Computed values

Crystal; Space group; Method; Remark; Result
rhombohedral As3 Ga3 Te1 Zn1; No. 160; r2SCAN+rVV10; -; E_compound − E_competing phases 58 meV per atom
orthorhombic Ga1 Ge5 Na1 Ni34 Zn23; No. 65; r²SCAN; -; "E_compound − E_competing phases 41 meV per atom; E_coh per atom 3.58 eV atom⁻¹; N(EF) 0.38 per eV per atom"
Ti2AgC; P-3m1; r²SCAN; -; "E_compound − E_competing phases 38 meV per atom; N(EF) 0.49 per eV per atom"
rhombohedral Cs1 Na1 Sb6 Th5; No. 160; r2SCAN+rVV10; -; E_compound − E_competing phases 48 meV per atom
ThAl4C4; I4; r²SCAN; -; E_compound − E_competing phases -28 meV per atom
triclinic As1 In15 Na1 O48 Y15; No. 1; HSE; -; E_compound − E_competing phases 74 meV per atom
trigonal C7 Cd3 V14; No. 164; r²SCAN; -; "E_compound − E_competing phases 36 meV per atom; N(EF) 0.45 per eV per atom"
tetragonal Al7 Cs2 Ge3 Ir4 Ru8 Si2; No. 139; r2SCAN+rVV10; -; "E_compound − E_competing phases 87 meV per atom; E_coh per atom 5.76 eV atom⁻¹"
orthorhombic Cu5 Ni10 Pb2 V3; No. 38; r²SCAN; -; "E_compound − E_competing phases 18 meV per atom; E_coh per atom 4.40 eV atom⁻¹; N(EF) 0.44 per eV per atom"
triclinic Ge15 Sb1 Ta48; No. 1; r²SCAN; -; "E_compound − E_competing phases 64 meV per atom; N(EF) 0.53 per eV per atom"
triclinic As1 Br2 La8 Lu1 S8 Sb1 Sc7 Se12; No. 1; r²SCAN; -; E_compound − E_competing phases 48 meV per atom
tetragonal Eu1 La2 O2; No. 139; r²SCAN; -; "E_compound − E_competing phases 33 meV per atom; N(EF) 0.51 per eV per atom"
Ca3LaH9; P-3m1; r²SCAN; -; E_compound − E_competing phases 38 meV per atom
tetragonal Cd1 In2 N4 Sn1; No. 121; r2SCAN+rVV10; with spin-orbit coupling; E_compound − E_competing phases 52 meV per atom
hexagonal Ag3 Hg2 Sc1; No. 189; r²SCAN; -; "E_compound − E_competing phases 25 meV per atom; N(EF) 0.34 per eV per atom"
triclinic Ba7 Ir2 O13; No. 2; r²SCAN; -; E_compound − E_competing phases 26 meV per atom
KNaGa2Ti4O12; P-1; r2SCAN+rVV10; -; E_compound − E_competing phases 44 meV per atom
monoclinic C8 Hf4 Mg1 Nb6 Sn4; No. 10; r²SCAN; -; "E_compound − E_competing phases 26 meV per atom; N(EF) 0.21 per eV per atom"
V2Si4O13; C2; r2SCAN+U; -; E_compound − E_competing phases 68 meV per atom
orthorhombic As15 Ba7 Ge1 K1 Ni9 Ru3 Zn4; No. 25; r²SCAN; -; "E_compound − E_competing phases 33 meV per atom; E_coh per atom 3.93 eV atom⁻¹; N(EF) 0.52 per eV per atom"
rhombohedral K2 Pt8 Zn1; No. 166; r²SCAN; with spin-orbit coupling; E_compound − E_competing phases 79 meV per atom
rhombohedral Hf5 Hg4 N4; No. 166; r²SCAN; -; "E_compound − E_competing phases 63 meV per atom; E_coh per atom 5.22 eV atom⁻¹; N(EF) 0.32 per eV per atom"
orthorhombic Ge4 Hf10 Sb1 Si8 Te1; No. 25; r²SCAN; -; "E_compound − E_competing phases 27 meV per atom; N(EF) 0.26 per eV per atom"
cubic Cs2 H6 Lu1 Na1; No. 225; r²SCAN; -; E_compound − E_competing phases 41 meV per atom